First-principles data

Within MACE-MPA-0 (machine-learned potential), SnAuAgO2 (C2/c) (in the unit cell of AgAuPbO2) is found to have a Hill shear modulus of 8.20 GPa, a polycrystalline Young's modulus (Hill) of 22.19 GPa, a ν_H of 0.353, a polycrystalline P-wave velocity of 2.103 km s⁻¹, a v_t (polycrystal) of 1.004 km s⁻¹ and a Debye characteristic temperature from elastic data of 126.9 K.
Mg3GaN3 (P63/mmc) was studied in PET-OMat-S (machine-learned potential), where its Hill shear modulus equals 42.50 GPa, its polycrystalline Young's modulus (Hill) equals 110.3 GPa, its elastic tensor component C11 equals 138.3 GPa, its elastic tensor component C12 equals 69.10 GPa, its elastic tensor component C13 equals 47.14 GPa and its elastic tensor component C33 equals 220.7 GPa.
Pd7In (I4/mmm) was studied in MACE-MPA-0 (machine-learned potential), where its Hill shear modulus equals 45.85 GPa, its polycrystalline Young's modulus (Hill) equals 124.0 GPa, its elastic tensor component C11 equals 174.8 GPa, its elastic tensor component C12 equals 118.1 GPa, its elastic tensor component C13 equals 126.6 GPa and its elastic tensor component C33 equals 167.7 GPa.
Al5In2As4Sb3 (R3m) was studied in PET-OMat-S (machine-learned potential), where its Hill shear modulus equals 28.24 GPa, its polycrystalline Young's modulus (Hill) equals 71.70 GPa, its elastic tensor component C11 equals 91.00 GPa, its elastic tensor component C12 equals 31.21 GPa, its elastic tensor component C13 equals 29.43 GPa and its elastic tensor component C33 equals 105.5 GPa.